First-principles data

| compound | space group | case | method | remark | result |
|---|---|---|---|---|---|
| Sr2ZrPt3Sb4 | P-4m2 | +2.4% biaxial strain in the (001) plane, other dimensions held | PBEsol | doubtful | strain energy per atom 15.58 meV/atom |
| Al$_3$As$_8$Ga$_3$In$_2$ | P3m1 | (10$\bar{1}$0) biaxial strain, ε = -0.8% | r²SCAN | - | strain energy per atom 1.500 meV/atom; ⟨σ$_∥$⟩ (tension positive) -1.204 GPa |
| As$_6$Ga$_4$In$_3$Sb | Cm | under biaxial strain of +2% in the (001) plane, other dimensions fixed | r²SCAN | - | strain energy per atom 9.055 meV/atom; ⟨σ$_∥$⟩ (tension positive) 2.756 GPa |
| Fe$_7$Pt | Cmmm | (010) biaxial strain, ε = +1% | PET-OMat-S (machine-learned potential) | - | strain energy per atom 2.424 meV/atom; ⟨σ$_∥$⟩ (tension positive) 3.041 GPa |
| PbRhSc$_3$SiY$_3$ | P$\bar{6}$ | (0001) biaxial strain, ε = -3.6% | r²SCAN | - | strain energy per atom 20.73 meV/atom; ⟨σ$_∥$⟩ (tension positive) -3.706 GPa |
| AlGePtY | Cmcm | (001) biaxial strain, ε = -4.5% | PET-OMAD-S (machine-learned potential) | - | strain energy per atom 32.54 meV/atom; ⟨σ$_∥$⟩ (tension positive) -6.886 GPa |
| Cd$_3$S$_2$Te$_2$Zn | R3m | under biaxial strain of +1% in the (0001) plane, other dimensions fixed | PBEsol | - | strain energy per atom 1.991 meV/atom; ⟨σ$_∥$⟩ (tension positive) 1.129 GPa |
| Ti6W5Al | Immm | -3% uniaxial strain along [100] | EAM (force field) | - | strain energy per atom 10.71 meV/atom; uniaxial stress (tension positive) -6.599 GPa |
| Ca$_3$Ga$_2$O$_6$ | I4/mmm | -2% [100] uniaxial strain | PET-OMat-S (machine-learned potential) | - | strain energy per atom 0.416 meV/atom; uniaxial stress (tension positive) -0.533 GPa |
| CeInZn | P6$_3$/mmc | under biaxial strain of +2.25% in the (11$\bar{2}$0) plane, other dimensions fixed | SevenNet-0 (machine-learned potential) | - | strain energy per atom 7.448 meV/atom; ⟨σ$_∥$⟩ (tension positive) 2.161 GPa |
| As$_3$GaIn$_4$Sb$_2$ | Cm | under biaxial strain of +1% in the (100) plane, other dimensions fixed | r²SCAN | - | strain energy per atom 2.237 meV/atom; ⟨σ$_∥$⟩ (tension positive) 1.218 GPa |
| C$_{22}$H$_{12}$S$_2$ | P2$_1$ | +3% [010]/[100] shear strain | SevenNet-0+D3(BJ) (machine-learned potential) | - | strain energy per atom 0.220 meV/atom; shear stress 0.234 GPa |
| ramsdellite O$_2$Ti | Pnma | under biaxial strain of +2% in the (100) plane, other dimensions fixed | GFN1-xTB (tight binding) | - | strain energy per atom 6.148 meV/atom; ⟨σ$_∥$⟩ (tension positive) 4.758 GPa |
| AlLa$_4$O$_{12}$Y$_3$ | P$\bar{1}$ | (100) biaxial strain, ε = +1.2% | PBEsol | - | strain energy per atom 2.603 meV/atom; ⟨σ$_∥$⟩ (tension positive) 2.585 GPa |
| Cl$_6$InK$_4$Tl | C2/m | under biaxial strain of +1.5% in the (010) plane, other dimensions fixed | r²SCAN | - | strain energy per atom 1.930 meV/atom; ⟨σ$_∥$⟩ (tension positive) 0.625 GPa |
| BInP$_2$ | P3m1 | (0001) biaxial strain, ε = +0.75% | PET-OMat-S (machine-learned potential) | - | strain energy per atom 0.686 meV/atom; ⟨σ$_∥$⟩ (tension positive) 0.861 GPa |
| C$_2$Mg | P4$_2$/mnm | under biaxial strain of +1.6% in the (001) plane, other dimensions fixed | PET-OMAD-S (machine-learned potential) | - | strain energy per atom 4.958 meV/atom; ⟨σ$_∥$⟩ (tension positive) 3.751 GPa |
| zircon-type GdO$_4$V | - | (100) biaxial strain, ε = +1.5% | PET-OMat-S (machine-learned potential) | - | strain energy per atom 5.369 meV/atom; ⟨σ$_∥$⟩ (tension positive) 3.912 GPa |
| AgCuO$_2$ | P2$_1$/c | +3.6% [100]/[010] shear strain | MACE-MPA-0 (machine-learned potential) | - | strain energy per atom 1.754 meV/atom; shear stress 1.263 GPa |
| Pb2HgS2Cl2 | C2/m | +3% biaxial strain in the (001) plane, other dimensions held | SevenNet-l3i5 (machine-learned potential) | - | strain energy per atom 6.970 meV/atom; ⟨σ$_∥$⟩ (tension positive) 1.074 GPa |
| CaPd4O8 | R-3m | +1.5% biaxial strain in the (0001) plane | LDA | - | strain energy per atom 4.520 meV/atom; ⟨σ$_∥$⟩ (tension positive) 3.364 GPa |
| CrSi$_2$ | Fddd | +3.38% [010]/[100] shear strain | SevenNet-0 (machine-learned potential) | - | strain energy per atom 3.178 meV/atom; shear stress 2.497 GPa |
| Ge$_4$HfTa$_4$TiZr$_2$ | P4mm | -1% [100] uniaxial strain | PET-MAD-S 1.6 (machine-learned potential) | - | strain energy per atom -0.099 meV/atom; uniaxial stress (tension positive) 0.185 GPa |
| Ag$_3$La$_4$Pd | Pmm2 | (001) biaxial strain, ε = -1.5% | SevenNet-l3i5 (machine-learned potential) | - | strain energy per atom 1.697 meV/atom; ⟨σ$_∥$⟩ (tension positive) -0.643 GPa |
| Ge$_3$Ni$_4$Si | Pm | (010) biaxial strain, ε = +3% | MACE-MPA-0 (machine-learned potential) | - | strain energy per atom 8.190 meV/atom; ⟨σ$_∥$⟩ (tension positive) 3.291 GPa |
| AuCaSb | P6$_3$mc | (10$\bar{1}$0) biaxial strain, ε = +2.4% | PBEsol | - | strain energy per atom 7.448 meV/atom; ⟨σ$_∥$⟩ (tension positive) 2.042 GPa |
| Ir$_3$Mo | P6$_3$/mmc | -1.5% [1$\bar{1}$00] uniaxial strain | PET-OMAD-S (machine-learned potential) | - | strain energy per atom 5.163 meV/atom; uniaxial stress (tension positive) -7.732 GPa |
| Mg4SSe3 | Amm2 | +2.4% biaxial strain in the (001) plane | PET-OMAD-S (machine-learned potential) | - | strain energy per atom 3.037 meV/atom; ⟨σ$_∥$⟩ (tension positive) 0.819 GPa |
| Au$_3$Pd$_4$V | Fmmm | (001) biaxial strain, ε = -1% | PET-OMat-S (machine-learned potential) | - | strain energy per atom 1.497 meV/atom; ⟨σ$_∥$⟩ (tension positive) -1.532 GPa |
| CNNb$_2$ | P$\bar{3}$m1 | (10$\bar{1}$0) biaxial strain, ε = -0.75% | PET-OMat-S (machine-learned potential) | - | strain energy per atom 2.405 meV/atom; ⟨σ$_∥$⟩ (tension positive) -4.556 GPa |
| Nb3Ru4In | R-3m | +1.5% biaxial strain in the (0001) plane, other dimensions held | MACE-MPA-0 (machine-learned potential) | - | strain energy per atom 9.758 meV/atom; ⟨σ$_∥$⟩ (tension positive) 6.162 GPa |
| BaCu$_2$O$_2$ | I4$_1$/amd | under biaxial strain of +3% in the (001) plane, other dimensions fixed | PBEsol | - | strain energy per atom 9.518 meV/atom |